Calculated properties

At the r²SCAN+rVV10 level, orthorhombic C12H6N2O4Pb in Pmn21 shows a main component Vzz of the EFG tensor at Pb of 2.03 ×10²¹ V/m², an electric field gradient asymmetry η at the lead nucleus of 0.31, a main component Vzz of the EFG tensor at N of -8.12 ×10²¹ V/m², an electric field gradient asymmetry η at the nitrogen nucleus of 0.17, a magnitude of CQ(N) of 4.01 MHz and a position of the highest-frequency peak in the nitrogen NQR spectrum of 3.18 MHz.

At the r²SCAN level, rhombohedral CaY2Ag2Al7 in R-3m shows a main component Vzz of the EFG tensor at Ag of -3.51 ×10²¹ V/m² and an electric field gradient asymmetry η at the silver nucleus of 0.00.

According to r²SCAN, orthorhombic YNiAl2 in Cmcm has a main component Vzz of the EFG tensor at Al of 2.22 ×10²¹ V/m², an electric field gradient asymmetry η at the aluminum nucleus of 0.15, a magnitude of CQ(Al) of 7.86 MHz and a position of the highest-frequency peak in the aluminum NQR spectrum of 2.35 MHz.

At the r²SCAN level, rhombohedral Sc4CoRh2Ga in R-3m shows a main component Vzz of the EFG tensor at Ga of -0.80 ×10²¹ V/m², an electric field gradient asymmetry η at the gallium nucleus of 0.00, a magnitude of CQ(Ga) of 3.29 MHz and a position of the highest-frequency peak in the gallium NQR spectrum of 1.65 MHz.

At the r²SCAN level, cubic Fr2NaAlH6 in Fm-3m shows a main component Vzz of the EFG tensor at Fr of 0.00 ×10²¹ V/m², a main component Vzz of the EFG tensor at Na of 0.00 ×10²¹ V/m², a main component Vzz of the EFG tensor at Al of 0.00 ×10²¹ V/m², a main component Vzz of the EFG tensor at H of 0.52 ×10²¹ V/m², an electric field gradient asymmetry η at the hydrogen nucleus of 0.00 and a magnitude of CQ(H) of 0.036 MHz.

At the r²SCAN level, trigonal NbV3Ga2C2 in P3m1 shows a main component Vzz of the EFG tensor at Nb of 5.81 ×10²¹ V/m², an electric field gradient asymmetry η at the niobium nucleus of 0.00, a magnitude of CQ(Nb) of 44.9 MHz and a position of the highest-frequency peak in the niobium NQR spectrum of 7.49 MHz.

At the r²SCAN level, VMoP2 in P-3m1 shows a main component Vzz of the EFG tensor at V of -1.87 ×10²¹ V/m², an electric field gradient asymmetry η at the vanadium nucleus of 0.00, a magnitude of CQ(V) of 2.35 MHz, a position of the highest-frequency peak in the vanadium NQR spectrum of 0.504 MHz, a main component Vzz of the EFG tensor at Mo of -3.62 ×10²¹ V/m² and an electric field gradient asymmetry η at the molybdenum nucleus of 0.00.

At the r²SCAN level, tetragonal Ni7AlP2 in I4/mmm shows a main component Vzz of the EFG tensor at Al of -0.48 ×10²¹ V/m², an electric field gradient asymmetry η at the aluminum nucleus of 0.00, a magnitude of CQ(Al) of 1.71 MHz, a position of the highest-frequency peak in the aluminum NQR spectrum of 0.514 MHz, a main component Vzz of the EFG tensor at P of 0.82 ×10²¹ V/m² and an electric field gradient asymmetry η at the phosphorus nucleus of 0.00.

According to r²SCAN, PtAuZn2 in Pmmm has a main component Vzz of the EFG tensor at Zn of -2.22 ×10²¹ V/m², an electric field gradient asymmetry η at the zinc nucleus of 0.40, a magnitude of CQ(Zn) of 6.55 MHz and a position of the highest-frequency peak in the zinc NQR spectrum of 1.91 MHz.

At the r²SCAN level, Ca2Pd3AuGa4 in P-4m2 shows a main component Vzz of the EFG tensor at Ca of 0.85 ×10²¹ V/m², an electric field gradient asymmetry η at the calcium nucleus of 0.02, a magnitude of CQ(Ca) of 0.840 MHz and a position of the highest-frequency peak in the calcium NQR spectrum of 0.180 MHz.

At the r²SCAN level, rhombohedral HfAg2Zn9 in R-3m shows a main component Vzz of the EFG tensor at Hf of 12.6 ×10²¹ V/m², an electric field gradient asymmetry η at the hafnium nucleus of 0.00, a magnitude of CQ(Hf) of 1025 MHz, a position of the highest-frequency peak in the hafnium NQR spectrum of 220 MHz, a main component Vzz of the EFG tensor at Ag of -0.07 ×10²¹ V/m² and an electric field gradient asymmetry η at the silver nucleus of 0.00.

According to r²SCAN+rVV10, tetragonal Cu6NbWTe8 in P-4m2 has a main component Vzz of the EFG tensor at Nb of -0.27 ×10²¹ V/m², an electric field gradient asymmetry η at the niobium nucleus of 0.00, a magnitude of CQ(Nb) of 2.08 MHz, a position of the highest-frequency peak in the niobium NQR spectrum of 0.346 MHz, a main component Vzz of the EFG tensor at W of -3.05 ×10²¹ V/m² and an electric field gradient asymmetry η at the tungsten nucleus of 0.00.

According to r²SCAN+rVV10, tetragonal NaAg2SbS4 in I-42m has a main component Vzz of the EFG tensor at Sb of 1.98 ×10²¹ V/m², an electric field gradient asymmetry η at the antimony nucleus of 0.00, a magnitude of CQ(Sb) of 26.0 MHz, a position of the highest-frequency peak in the antimony NQR spectrum of 7.80 MHz, a main component Vzz of the EFG tensor at S of 17.7 ×10²¹ V/m² and an electric field gradient asymmetry η at the sulfur nucleus of 0.38.

According to r²SCAN, Sr2Ir3Al9 in Cmcm has a main component Vzz of the EFG tensor at Sr of 5.04 ×10²¹ V/m², an electric field gradient asymmetry η at the strontium nucleus of 0.18, a magnitude of CQ(Sr) of 37.2 MHz and a position of the highest-frequency peak in the strontium NQR spectrum of 6.18 MHz.

At the r²SCAN level, orthorhombic Ba2ZnAlF9 in Pnma shows a main component Vzz of the EFG tensor at Zn of 1.14 ×10²¹ V/m², an electric field gradient asymmetry η at the zinc nucleus of 0.00, a magnitude of CQ(Zn) of 3.35 MHz, a position of the highest-frequency peak in the zinc NQR spectrum of 1.01 MHz, a main component Vzz of the EFG tensor at Al of 0.31 ×10²¹ V/m² and an electric field gradient asymmetry η at the aluminum nucleus of 0.67.

According to r²SCAN+U+rVV10, triclinic LiTi2I6 in P-1 has a main component Vzz of the EFG tensor at Li of 0.044 ×10²¹ V/m², an electric field gradient asymmetry η at the lithium nucleus of 0.75, a magnitude of CQ(Li) of 0.042 MHz and a position of the highest-frequency peak in the lithium NQR spectrum of 0.023 MHz.

According to r²SCAN, IrCu4Zn in Cmmm has a main component Vzz of the EFG tensor at Zn of 5.33 ×10²¹ V/m², an electric field gradient asymmetry η at the zinc nucleus of 0.03, a magnitude of CQ(Zn) of 15.7 MHz and a position of the highest-frequency peak in the zinc NQR spectrum of 4.72 MHz.

At the r²SCAN level, CaYAgS3 in Cmcm shows a main component Vzz of the EFG tensor at Ag of 4.42 ×10²¹ V/m², an electric field gradient asymmetry η at the silver nucleus of 0.10, a main component Vzz of the EFG tensor at Ca of -1.57 ×10²¹ V/m², an electric field gradient asymmetry η at the calcium nucleus of 0.89, a magnitude of CQ(Ca) of 1.55 MHz and a position of the highest-frequency peak in the calcium NQR spectrum of 0.305 MHz.

At the r²SCAN level, monoclinic KSb2O4(PO4) in C2/c shows a main component Vzz of the EFG tensor at K of 2.52 ×10²¹ V/m², an electric field gradient asymmetry η at the potassium nucleus of 0.70, a magnitude of CQ(K) of 3.68 MHz, a position of the highest-frequency peak in the potassium NQR spectrum of 1.98 MHz, a main component Vzz of the EFG tensor at P of 1.13 ×10²¹ V/m² and an electric field gradient asymmetry η at the phosphorus nucleus of 0.95.

At the r²SCAN+rVV10 level, SrMgBi2 in I4/mmm shows a main component Vzz of the EFG tensor at Sr of 0.63 ×10²¹ V/m², an electric field gradient asymmetry η at the strontium nucleus of 0.00, a magnitude of CQ(Sr) of 4.65 MHz, a position of the highest-frequency peak in the strontium NQR spectrum of 0.774 MHz, a main component Vzz of the EFG tensor at Mg of 0.07 ×10²¹ V/m² and an electric field gradient asymmetry η at the magnesium nucleus of 0.00.

According to r²SCAN, Sc5Nb in Cmmm has a main component Vzz of the EFG tensor at Nb of -0.48 ×10²¹ V/m², an electric field gradient asymmetry η at the niobium nucleus of 0.22, a magnitude of CQ(Nb) of 3.71 MHz and a position of the highest-frequency peak in the niobium NQR spectrum of 0.617 MHz.

According to r²SCAN, cubic Cd4Be3Si3O12Te in P-43n has a main component Vzz of the EFG tensor at Cd of -1.00 ×10²¹ V/m², an electric field gradient asymmetry η at the cadmium nucleus of 0.00, a main component Vzz of the EFG tensor at Be of -0.013 ×10²¹ V/m², an electric field gradient asymmetry η at the beryllium nucleus of 0.00, a magnitude of CQ(Be) of 0.016 MHz and a position of the highest-frequency peak in the beryllium NQR spectrum of 0.008 MHz.

At the r²SCAN+rVV10 level, rhombohedral manganese phosphorus triselenide in R-3 shows a main component Vzz of the EFG tensor at Mn of -1.12 ×10²¹ V/m², an electric field gradient asymmetry η at the manganese nucleus of 0.00, a magnitude of CQ(Mn) of 8.95 MHz, a position of the highest-frequency peak in the manganese NQR spectrum of 2.68 MHz, a main component Vzz of the EFG tensor at P of -0.43 ×10²¹ V/m² and an electric field gradient asymmetry η at the phosphorus nucleus of 0.00.

According to r²SCAN+U, monoclinic Li2Fe(SO4)2 in P21/c has a main component Vzz of the EFG tensor at Li of -0.06 ×10²¹ V/m², an electric field gradient asymmetry η at the lithium nucleus of 0.39, a magnitude of CQ(Li) of 0.058 MHz, a position of the highest-frequency peak in the lithium NQR spectrum of 0.030 MHz, a main component Vzz of the EFG tensor at Fe of 19.9 ×10²¹ V/m² and an electric field gradient asymmetry η at the iron nucleus of 0.03.